Simulation summary

compound & symmetry & case & theory & remark & result \\
\hline
Ag1 Cs5 I4 & I4/mmm, no. 139 & - & DFT (r2SCAN) & without LO-TO splitting & highest zone-center phonon 71 cm-1 \\
Al2 C2 Sr1 & P$\bar{3}$m1, no. 164 & - & r²SCAN+D3(BJ) & - & volume 14.0 Å³/atom \\
Al1 Ga3 N1 P3 & Pmm2, no. 25 & - & DFT-LDA & - & density of states within about 0.2 eV of the Fermi level 0.015 states/eV per atom \\
As1 Cu4 & I4/m, no. 87 & uniaxial [110] strain of -1.2% & SOGGA11 & - & calculated band gap 0.00 eV \\
B2Cl3I3 & Pm & - & HSE06+D3 & - & lowest optical phonon at the zone centre (negative if imaginary) 12.85 cm⁻¹ \\
C2 Sc3 & R$\bar{3}$c, no. 167 & - & DFT (PBEsol) & - & formation energy -0.48 eV/atom \\
Hg1 Se3 Zn2 & I2$_{1}$2$_{1}$2$_{1}$, no. 24 & - & OFR2 & - & density of states within about 0.4 eV of the Fermi level 0.066 states/eV per atom \\
Al1 Cd8 & I4/mmm, no. 139 & - & SevenNet-l3i5 (machine-learned potential) & - & volume 22.2 Å³/atom \\